Compound & Space group & Case & Functional & Mean radial shift ⟨Δr⟩ of the defect's first neighbours (negative if inward) [angstrom] & Largest displacement of a host atom [angstrom] \\
\hline
Cs2PdHgI6 & I4/mmm, No. 139 & neutral mercury antisite on the palladium site, 40-atom cell & DFT (PBE) & 0.237 & 0.237 \\
MoVS4 & P-6m2, No. 187 & neutral vacancy on the sulfur sublattice (next to 3 V), 24-atom cell & PBE+D3(BJ) & 0.187 & 0.516 \\
Ni6AlBi & P4/mmm & neutral Bi vacancy, 32-atom cell & DFT (PBEsol) & -0.111 & 0.188 \\
AlCu & R-3m, No. 166 & neutral aluminum antisite on the copper site, 32-atom cell & DFT (PBE) & 0.025 & 0.080 \\
CuPt-ordered AlGaAs2 & R3m & neutral Ga vacancy, 28-atom cell & DFT (PBE) & -0.190 & 0.234 \\
TiSnS4 & P-3m1, No. 164 & neutral vacancy on the sulfur sublattice (next to 3 Ti), under -1.2% of biaxial strain in the (0001) plane, 24-atom cell & PBE+D3(BJ) & 0.255 & 0.259 \\
RbLuSe2 & R-3m & neutral Lu vacancy, 28-atom cell & DFT (PBE) & 0.141 & 0.165 \\
In2Ga3AlN6 & P3m1, No. 156 & neutral aluminum antisite on the indium site (site 2 of 2), 36-atom cell & DFT (r2SCAN) & -0.210 & 0.241 \\